First-principles data

tetragonal ordered Ba$_{0.75}$Sr$_{0.25}$InP (No. 107) | optB88-vdW (remark: doubtful: it includes the strain energy of another functional's geometry) | energy of mixing from SrInP and BaInP in the P4/nmm structure: 10.76 meV/atom